First-principles data

Q: What does r2SCAN+rVV10 give for Ca2SnSe3 in P-3m1, No. 164?
A: The largest phonon frequency in the Brillouin zone is 258 1/cm, the highest longitudinal-optic mode frequency at the Brillouin zone centre is 258 1/cm, the average phonon frequency is 131 1/cm, the Debye temperature ΘD based on the mean phonon frequency ⟨ω⟩ is 251 K, the widest phononic band gap is 0 1/cm and the ZPE is 24.3 meV atom⁻¹.

Q: What does r2SCAN give for Ni3Cu in Pm-3m?
A: The largest phonon frequency in the Brillouin zone is 302 1/cm, the average phonon frequency is 204 1/cm, the Debye temperature ΘD based on the mean phonon frequency ⟨ω⟩ is 391 K, the widest phononic band gap is 0 1/cm, the ZPE is 37.9 meV atom⁻¹ and the constant-volume specific heat (Cv, 298 K) is 0.383 kJ/(kg K).

Q: What does r2SCAN give for Mg2Te2O7 in Cm, No. 8?
A: The largest phonon frequency in the Brillouin zone is 854 1/cm, the highest longitudinal-optic mode frequency at the Brillouin zone centre is 854 1/cm, the average phonon frequency is 382 1/cm, the Debye temperature ΘD based on the mean phonon frequency ⟨ω⟩ is 732 K, the widest phononic band gap is 21 1/cm and the ZPE is 71.0 meV atom⁻¹.

Q: What does r2SCAN+rVV10 give for SrAg2SnSe2S2 in C2, No. 5?
A: The largest phonon frequency in the Brillouin zone is 365 1/cm, the highest longitudinal-optic mode frequency at the Brillouin zone centre is 365 1/cm, the average phonon frequency is 135 1/cm, the Debye temperature ΘD based on the mean phonon frequency ⟨ω⟩ is 260 K, the widest phononic band gap is 67 1/cm and the ZPE is 25.2 meV atom⁻¹.

Q: What does r2SCAN give for Cu2HgSnSe3S in Cm, No. 8 (remark: may be too low, without LO-TO splitting)?
A: The largest phonon frequency in the Brillouin zone is 312 1/cm.

Task: estimate the r2SCAN result for BeS in R3m.
Answer: largest phonon frequency in the Brillouin zone 674 1/cm, highest longitudinal-optic mode frequency at the Brillouin zone centre 674 1/cm, average phonon frequency 406 1/cm, Debye temperature ΘD based on the mean phonon frequency ⟨ω⟩ 779 K, widest phononic band gap 123 1/cm and ZPE 75.5 meV atom⁻¹

Q: What does r2SCAN+rVV10 give for Rb2KH3 in Immm, No. 71?
A: The largest phonon frequency in the Brillouin zone is 789 1/cm, the highest longitudinal-optic mode frequency at the Brillouin zone centre is 789 1/cm, the average phonon frequency is 333 1/cm, the Debye temperature ΘD based on the mean phonon frequency ⟨ω⟩ is 639 K, the widest phononic band gap is 302 1/cm and the ZPE is 61.9 meV atom⁻¹.

Q: What does r2SCAN+U give for Cr(BF4)F in C2/c?
A: The largest phonon frequency in the Brillouin zone is 1203 1/cm, the highest longitudinal-optic mode frequency at the Brillouin zone centre is 1203 1/cm, the average phonon frequency is 402 1/cm, the Debye temperature ΘD based on the mean phonon frequency ⟨ω⟩ is 772 K, the widest phononic band gap is 168 1/cm and the ZPE is 74.8 meV atom⁻¹.

Q: What does r2SCAN+rVV10 give for orthorhombic CsAgCl2?
A: The largest phonon frequency in the Brillouin zone is 224 1/cm, the highest longitudinal-optic mode frequency at the Brillouin zone centre is 224 1/cm, the average phonon frequency is 102 1/cm, the Debye temperature ΘD based on the mean phonon frequency ⟨ω⟩ is 195 K, the widest phononic band gap is 0 1/cm and the ZPE is 18.9 meV atom⁻¹.

Task: estimate the r2SCAN result for PdAg2S in Cmcm, No. 63.
Answer: largest phonon frequency in the Brillouin zone 343 1/cm

Task: estimate the r2SCAN+rVV10 result for yttrium oxide nitrate (YO(NO3)) in Pcca, No. 54.
Answer: largest phonon frequency in the Brillouin zone 1665 1/cm, highest longitudinal-optic mode frequency at the Brillouin zone centre 1665 1/cm, average phonon frequency 506 1/cm, Debye temperature ΘD based on the mean phonon frequency ⟨ω⟩ 971 K, widest phononic band gap 307 1/cm and ZPE 94.2 meV atom⁻¹

Task: estimate the r2SCAN+U result for BiMg2CrO6 in Cmcm, No. 63 (remark: has imaginary modes; may be too low, without LO-TO splitting).
Answer: largest phonon frequency in the Brillouin zone 972 1/cm

Task: estimate the r2SCAN result for Ba2SiN2 in Cmce (remark: may be too low, without LO-TO splitting).
Answer: largest phonon frequency in the Brillouin zone 877 1/cm

Task: estimate the r2SCAN result for ZnGaAsS in R3m.
Answer: largest phonon frequency in the Brillouin zone 350 1/cm, highest longitudinal-optic mode frequency at the Brillouin zone centre 350 1/cm, average phonon frequency 194 1/cm, Debye temperature ΘD based on the mean phonon frequency ⟨ω⟩ 373 K, widest phononic band gap 7 1/cm and ZPE 36.1 meV atom⁻¹

Q: What does r2SCAN give for ZrNb2C2 in Immm?
A: The largest phonon frequency in the Brillouin zone is 663 1/cm, the average phonon frequency is 359 1/cm, the Debye temperature ΘD based on the mean phonon frequency ⟨ω⟩ is 689 K, the widest phononic band gap is 268 1/cm, the ZPE is 66.8 meV atom⁻¹ and the constant-volume specific heat (Cv, 298 K) is 0.316 kJ/(kg K).

Q: What does r2SCAN+rVV10 give for CaAg2Te2 in P-3m1?
A: The largest phonon frequency in the Brillouin zone is 211 1/cm, the highest longitudinal-optic mode frequency at the Brillouin zone centre is 211 1/cm, the average phonon frequency is 97 1/cm, the Debye temperature ΘD based on the mean phonon frequency ⟨ω⟩ is 187 K, the widest phononic band gap is 12 1/cm and the ZPE is 18.1 meV atom⁻¹.

Q: What does r2SCAN give for Lu3Au3Sb4 in I-43d, No. 220?
A: The largest phonon frequency in the Brillouin zone is 181 1/cm, the average phonon frequency is 101 1/cm, the Debye temperature ΘD based on the mean phonon frequency ⟨ω⟩ is 193 K, the widest phononic band gap is 0 1/cm, the ZPE is 18.7 meV atom⁻¹ and the constant-volume specific heat (Cv, 298 K) is 0.152 kJ/(kg K).

Task: estimate the r2SCAN+rVV10 result for MgHgSe2 in P-4m2, No. 115.
Answer: largest phonon frequency in the Brillouin zone 311 1/cm, highest longitudinal-optic mode frequency at the Brillouin zone centre 311 1/cm, average phonon frequency 147 1/cm, Debye temperature ΘD based on the mean phonon frequency ⟨ω⟩ 281 K, widest phononic band gap 81 1/cm and ZPE 27.3 meV atom⁻¹

Task: estimate the r2SCAN+rVV10 result for Sb2AsSe2 in C2/m, No. 12 (remark: may be too low, without LO-TO splitting).
Answer: largest phonon frequency in the Brillouin zone 251 1/cm

Q: What does r2SCAN+rVV10 give for LaAgGeTe3 in P2_1/m, No. 11?
A: The largest phonon frequency in the Brillouin zone is 167 1/cm, the highest longitudinal-optic mode frequency at the Brillouin zone centre is 167 1/cm, the average phonon frequency is 95 1/cm, the Debye temperature ΘD based on the mean phonon frequency ⟨ω⟩ is 181 K, the widest phononic band gap is 0 1/cm and the ZPE is 17.6 meV atom⁻¹.

Task: estimate the r2SCAN+U result for LiUO3 in R3c.
Answer: largest phonon frequency in the Brillouin zone 752 1/cm, average phonon frequency 313 1/cm, Debye temperature ΘD based on the mean phonon frequency ⟨ω⟩ 601 K, widest phononic band gap 220 1/cm, ZPE 58.3 meV atom⁻¹ and constant-volume specific heat (Cv, 298 K) 0.344 kJ/(kg K)

Q: What does r2SCAN give for RbAuO in I4/mmm, No. 139?
A: The largest phonon frequency in the Brillouin zone is 565 1/cm, the highest longitudinal-optic mode frequency at the Brillouin zone centre is 565 1/cm, the average phonon frequency is 196 1/cm, the Debye temperature ΘD based on the mean phonon frequency ⟨ω⟩ is 376 K, the widest phononic band gap is 169 1/cm and the ZPE is 36.4 meV atom⁻¹.

Task: estimate the r2SCAN result for NbSiO4 in I4_1/amd, No. 141.
Answer: largest phonon frequency in the Brillouin zone 1131 1/cm, highest longitudinal-optic mode frequency at the Brillouin zone centre 1124 1/cm, average phonon frequency 483 1/cm, Debye temperature ΘD based on the mean phonon frequency ⟨ω⟩ 926 K, widest phononic band gap 209 1/cm and ZPE 89.8 meV atom⁻¹

Task: estimate the r2SCAN result for KTlO2 in R-3m, No. 166.
Answer: largest phonon frequency in the Brillouin zone 449 1/cm, highest longitudinal-optic mode frequency at the Brillouin zone centre 447 1/cm, average phonon frequency 227 1/cm, Debye temperature ΘD based on the mean phonon frequency ⟨ω⟩ 436 K, widest phononic band gap 0 1/cm and ZPE 42.3 meV atom⁻¹

Task: estimate the r2SCAN+U result for MnH2CPO6 in C2/m, No. 12.
Answer: largest phonon frequency in the Brillouin zone 3280 1/cm, highest longitudinal-optic mode frequency at the Brillouin zone centre 3280 1/cm, average phonon frequency 729 1/cm, Debye temperature ΘD based on the mean phonon frequency ⟨ω⟩ 1398 K, widest phononic band gap 1364 1/cm and ZPE 135.5 meV atom⁻¹

Task: estimate the r2SCAN result for La3FeSiS7 in P6_3, No. 173.
Answer: largest phonon frequency in the Brillouin zone 561 1/cm, highest longitudinal-optic mode frequency at the Brillouin zone centre 558 1/cm, average phonon frequency 203 1/cm, Debye temperature ΘD based on the mean phonon frequency ⟨ω⟩ 389 K, widest phononic band gap 97 1/cm and ZPE 37.7 meV atom⁻¹

Q: What does r2SCAN give for gold(III) phosphate (AuPO4) in C2/c, No. 15?
A: The largest phonon frequency in the Brillouin zone is 1122 1/cm, the highest longitudinal-optic mode frequency at the Brillouin zone centre is 1115 1/cm, the average phonon frequency is 484 1/cm, the Debye temperature ΘD based on the mean phonon frequency ⟨ω⟩ is 929 K, the widest phononic band gap is 251 1/cm and the ZPE is 90.0 meV atom⁻¹.

Q: What does r2SCAN give for RbEuO2 in R-3m, No. 166 (remark: may be too low, without LO-TO splitting)?
A: The largest phonon frequency in the Brillouin zone is 442 1/cm.

Task: estimate the r2SCAN result for promethia (Pm2O3) in Ia-3, No. 206.
Answer: largest phonon frequency in the Brillouin zone 575 1/cm, highest longitudinal-optic mode frequency at the Brillouin zone centre 575 1/cm, average phonon frequency 287 1/cm, Debye temperature ΘD based on the mean phonon frequency ⟨ω⟩ 551 K, widest phononic band gap 36 1/cm and ZPE 53.4 meV atom⁻¹

Task: estimate the r2SCAN result for Ca4LuO(BO3)3 in Cm.
Answer: largest phonon frequency in the Brillouin zone 1375 1/cm, highest longitudinal-optic mode frequency at the Brillouin zone centre 1370 1/cm, average phonon frequency 466 1/cm, Debye temperature ΘD based on the mean phonon frequency ⟨ω⟩ 895 K, widest phononic band gap 278 1/cm and ZPE 86.7 meV atom⁻¹

Q: What does r2SCAN+rVV10 give for C12H8MnN2O4 in C2/c, No. 15?
A: The largest phonon frequency in the Brillouin zone is 3251 1/cm, the average phonon frequency is 1019 1/cm, the Debye temperature ΘD based on the mean phonon frequency ⟨ω⟩ is 1955 K, the widest phononic band gap is 1512 1/cm, the ZPE is 189.5 meV atom⁻¹ and the constant-volume specific heat (Cv, 298 K) is 0.916 kJ/(kg K).

Q: What does r2SCAN give for Ba3V4O13 in C2/c, No. 15?
A: The largest phonon frequency in the Brillouin zone is 986 1/cm, the highest longitudinal-optic mode frequency at the Brillouin zone centre is 986 1/cm, the average phonon frequency is 366 1/cm, the Debye temperature ΘD based on the mean phonon frequency ⟨ω⟩ is 701 K, the widest phononic band gap is 153 1/cm and the ZPE is 68.0 meV atom⁻¹.